Simulation summary

PBE0-D3(BJ) run on gas-phase reaction LaCl3(SMe2) → LaCl3 + Me2S finished: length of the La-S bond to the dissociating ligand before dissociation = 2.961 Å, total bond order to the leaving ligand (Wiberg-Mayer analysis) = 0.47, relaxed force constant of the bond that breaks = 55 N/m, q_Bader(LG), reactant (LG = leaving group) = 0.11 e, electronic dissociation energy with fragments kept at their geometries in the reactant = 114 kJ/mol
PBE0-D3(BJ) run on gas-phase reaction LaCp3(SMe2) → LaCp3 + Me2S finished: length of the La-S bond to the dissociating ligand before dissociation = 3.067 Å, total bond order to the leaving ligand (Wiberg-Mayer analysis) = 0.36, relaxed force constant of the bond that breaks = 41 N/m, q_Bader(LG), reactant (LG = leaving group) = 0.05 e, electronic dissociation energy with fragments kept at their geometries in the reactant = 80 kJ/mol
PBE0-D3(BJ) run on gas-phase reaction LaCl2(SH) → LaCl2 + SH finished: length of the La-S bond to the dissociating ligand before dissociation = 2.675 Å, total bond order to the leaving ligand (Wiberg-Mayer analysis) = 1.07, relaxed force constant of the bond that breaks = 136 N/m, q_Bader(LG), reactant (LG = leaving group) = -0.64 e, electronic dissociation energy with fragments kept at their geometries in the reactant = 394 kJ/mol